Computed values

compound & space group & case & functional & remark & result \\
\hline
clean amorphous InGaZnO₄ & - & surface Zn atom (bonded to 3 O, and to F of the adsorbate; 1.7 Å below the adsorbate-free surface's top heavy atom) beside reacted CF2 (split into CF (on Ga and O) and F (on Ga and Zn)), adsorption density 0.86 nm⁻² & r2SCAN ΔSCF on r2SCAN+rVV10 geometries & its lab check passed, but had no case like this; one small patch, and a learned potential made the glass; other products may be lower & Zn 2p3/2 core-level shift with respect to the substrate line 0.46 eV; initial-state component of the Zn 2p3/2 binding energy shift with respect to the substrate line 0.08 eV; relaxation contribution to the Zn 2p3/2 chemical shift with respect to the substrate peak 0.38 eV \\
gaseous MoBr(CO)4 & - & name: bromotetracarbonylmolybdenum & ωB97X-D3(BJ) & - & ZPE correction 0.908 eV \\
pristine W(110) & - & reaction [C5H14NSi]* + Hf(NEtMe)4 → NEtMe* + [C5H14NSi]Hf(NEtMe)3* (Hf(NEtMe)4 = tetrakis(ethylmethylamido)hafnium) at a full inhibitor layer of (dimethylamino)trimethylsilane (bound by SiMe3(NMe2) → SiC5H14N* + ½ H2; 2.0 per nm²), in-plane cell area 1.48 nm² & rev-vdW-DF2//r2SCAN+rVV10 & not checked against measurements; from a constrained structure, not a true saddle & apparent barrier (transition state vs. separated reactants) 1.97 eV \\
gaseous SiH3(vinyl) & - & name: vinylsilane & binary-encounter-Bethe (BEB) theory on Hartree-Fock orbitals with an ωB97M-V threshold & not checked against measurements & total cross section for ionization by electron impact at 100 eV 8.55 Å²; total cross section for ionization by electron impact at 200 eV 6.55 Å²; total cross section for ionization by electron impact at 500 eV 3.73 Å²; total cross section for ionization by electron impact at 1000 eV 2.24 Å² \\
amorphous HfO2 with 6.7 OH per nm² & - & reaction O-H* + HfCp2Cl2 → O-Hf(C5H5)Cl2* + CpH (HfCp2Cl2 = dichlorobis(cyclopentadienyl)hafnium) at a full inhibitor layer of butanethiol (bound by BuSH + OH* → C4H9S* + H2O; 3.3 per nm²), 1.19 nm² cell & optB88-vdW//r2SCAN+rVV10 & not checked against measurements; a surface atom is drawn up, over an unknown barrier; one patch of a glass that a learned potential made & reaction energy from the separated reactants to the adsorbed products 0.01 eV; energy of the separated products relative to the separated reactants 0.31 eV \\
β-Ga2O3 & C2/m & C on O's site next to Cl on O's site, charge +1, on the O site with 3 Ga at 1.84 to 1.94 Å, atom: Cl with 3 Ga at 2.27 to 2.42 Å and 5 O at 2.84 to 2.92 Å, part of the defect & r2SCAN ΔSCF & such values missed their lab check, which had only other elements & Cl 2p XPS chemical shift vs. Cl on the O site (q = +1) -0.11 eV; initial-state contribution to the Cl 2p core-level shift relative to substitutional Cl on the O site in charge state +1 -0.08 eV; Cl 2p XPS shift due to final-state effects (referenced to chlorine substituting for oxygen in the +1 charge state) -0.03 eV \\
3R-stacked bilayer WSe₂ (AbA BcB) & - & anion sites in capitals, lowest plane first, at a biaxial strain of -4% & r2SCAN+rVV10 & not checked against measurements & vdW gap d_vdW (atomic plane to atomic plane) 3.338 Å; Δφ (electrostatic potential in vacuum, above minus below) -34.1 mV; rigid-layer shear mode frequency 13.1 cm^-1; interlayer breathing mode frequency in the rigid-layer approximation 24.4 cm^-1; VB1–VB2 splitting at K 39 meV; difference in mean electrostatic potential at the atomic sites (upper layer minus lower) -31.9 mV \\
an adlayer of PhEt on Mo(111) & - & 1.2 nm² cell, PhEt: ethylbenzene & optB88-vdW//rev-vdW-DF2 & not checked against measurements & average E_ads at 0.8 adsorbates/nm², negative for exothermic adsorption -1.90 eV; average E_ads at 1.7 adsorbates/nm², negative for exothermic adsorption -1.80 eV; average E_ads at 2.5 adsorbates/nm², negative for exothermic adsorption -1.75 eV; average E_ads at 3.3 adsorbates/nm², negative for exothermic adsorption -1.27 eV \\
SiO2 & P3121 & α-quartz structure, in tension along [2-1-10], other stresses relaxed & r2SCAN & past the first instability in r2SCAN & lateral strain ε_lat normal to the plane containing the load axis and [011̄0] at 35% longitudinal tensile strain -14.0 %; lateral strain ε_lat normal to the plane containing the load axis and [011̄0] at 36.2% longitudinal tensile strain -14.5 % \\
gas-phase dissociative electron attachment e⁻ + InMe2Et → InMeEt⁻ + CH3 & - & - & r2SCAN-D4//ωB97X-D3(BJ) & not checked against measurements & thermochemical reaction threshold ΔE(0 K) 1.21 eV \\
gas-phase dissociation Hdmamp → dmamp + H & - & parent molecule: 1-dimethylamino-2-methyl-2-propanol, dmamp: 1-dimethylamino-2-methyl-2-propoxyl radical & r2SCAN-D4//ωB97X-D3(BJ) & not checked against measurements & dissociation energy at 0 K 4.05 eV \\
h-boron nitride & - & V_N defect, at the measured lattice, charge -1, atom: N with 3 B at 1.43 to 1.48 Å, 2.5 Å from the defect & r2SCAN ΔSCF & such values missed their lab check & N 1s binding energy shift with respect to the pristine bulk -1.32 eV; initial-state contribution to the N 1s core-level shift relative to the perfect crystal -1.11 eV; final-state contribution to the N 1s core-level shift relative to the perfect crystal -0.21 eV \\
interstitial hydrogen in amorphous indium gallium zinc oxide (In:Ga:Zn = 1:1:4) & - & per-site values, averaged & HSE06 & a learned potential made the glass; not checked against measurements; leaves out levels buried in the valence band, so may be too shallow; some of its traps are shallow in r2SCAN, and may ionise in a larger cell & filled Kohn-Sham defect level relative to the conduction band minimum (charge -1, as a hydroxyl beside two trapped electrons) -0.86 eV \\
amorphous Al₂O₃ on an amorphous SiO₂ substrate & - & Al atom (bonded to 4 O at 1.73 to 1.78 Å; 4.8 Å from the defect's centre; 0.9 Å into the amorphous Al2O3 from the interface) at interstitial H (charge -1; 0.5 Å into the amorphous Al2O3 from the interface) in a stack & r2SCAN ΔSCF on HSE06 geometries & atoms' shifts narrowly missed their lab check; one small model of the interface; includes a wider rearrangement of the stack; the frozen core made Al's shifts 12% off in test molecules; not converged with the cell's size & ΔEB(Al 2p) relative to the same atom in the defect-free system -0.34 eV \\
disilicon dinitride oxide & Cmc2₁, no. 36 & C_N–C_N, charge +1, spin 1/2, about C1 symmetry, nucleus: C with 3 Si at 1.84 to 1.86 Å, part of the defect, 2.68 Å from the atom with the most spin & HSE06 & this charge is never the stable one & ¹³C hyperfine tensor eigenvalue with the smallest absolute value -3.18 MHz; principal ¹³C hyperfine coupling constant of intermediate magnitude -5.74 MHz; ¹³C hyperfine principal value Azz (largest in magnitude) 39.6 MHz; part of the ¹³C hyperfine constant a_iso due to core-electron spin polarization -14.2 MHz \\
lanthanum-doped tetragonal ZrO₂ (P42/nmc), 6.25% of cation sites, with O vacancies on 1.56% (compensating) plus 3.12% (uncompensated) of O sites & - & fully relaxed, single Zr₃₀La₂O₆₁ SQS & HSE06 & not checked against measurements & computed Eg (counting any defect levels) 1.83 eV \\
inward diffusive transport of O at the mixed Al–Ni termination of NiAl(110) & - & 10.0 O/nm² adlayer (7/cell), weakest-bound atom, subsurface ≤ 2.15 Å deep → 2.15–4.3 Å deep, most stable site of each range, rest on the surface & rev-vdW-DF2 + harmonic transition-state theory & not checked against measurements & log₁₀ k (T = 200 °C, k in s⁻¹) -1.0; log₁₀ k (T = 300 °C, k in s⁻¹) 1.4; log₁₀ k (T = 400 °C, k in s⁻¹) 3.1 \\
boron arsenide & F4̄3m, no. 216 & magnesium on a boron site at a coherent twin boundary (CTB) on (111), rotation twin, q = -1 & HSE06 on r2SCAN geometries (VASP) & not checked against measurements; uncertain by about 0.005 eV from the potential step across the fault & dopant segregation energy at the site closest to the fault plane, taken from the side of the polar fault with the lower dopant energy, negative values meaning segregation is favored -0.080 eV; dopant segregation energy at the most favorable site near the fault, taken from the side of the polar fault with the lower dopant energy, negative values meaning segregation is favored -0.136 eV \\
the gas-phase dissociative electron attachment e⁻ + Ni(MeCp)2 → Ni(MeCp) + MeCp⁻ & - & - & r2SCAN-D4//ωB97X-D3(BJ) & not checked against measurements & thermochemical reaction threshold ΔE(0 K) 2.29 eV \\
bare, unpassivated (0001) surface of the α polymorph of Al₂O₃ & - & surface Al atom (bonded to 3 O, and to F of the adsorbate; 0.7 Å above the adsorbate-free surface's top heavy atom; one of 2 alike) beside reacted MoF6 (split into F4Mo (on Al and O) and 2 × F (on Al)), adsorption density 0.73 nm⁻² & HSE06 ΔSCF on r2SCAN+rVV10 geometries & its lab check passed, but had no case like this; other products may be lower & Al 2p3/2 core-level shift with respect to the substrate line 0.28 eV \\
2H-molybdenum diselenide & - & Ga_Mo defect & r2SCAN+rVV10 & the spin is unsure & number of unpaired electrons in the -1 charge state 2; number of unpaired electrons in the -2 charge state 1; number of unpaired electrons in the -3 charge state 0.0; Ga local moment for q = -1 (PAW sphere) 0.00 μ_B; Ga local moment for q = -2 (PAW sphere) 0.01 μ_B \\
the gas-phase dissociation Sc(vinyl)Cl2⁺ (rearranged) → ScCl2⁺ + C2H3 & - & - & ωB97M-V//ωB97X-D3(BJ) & not checked against measurements & dissociation energy (T = 0 K) 1.58 eV \\
gaseous InF3(NCMe) & - & name: (acetonitrile)trifluoroindium & ωB97M-V without VV10//ωB97X-D3(BJ) & - & permanent dipole moment (PDM) 9.75 D \\
silicon-I & - & Mn_Si defect, -1 charge state, spin-2, near-Cs symmetry & DD-PBE0 on HSE06 geometries & may be spin-contaminated & total manganese spin population 4.01 electrons; total silicon spin population -0.01 electrons \\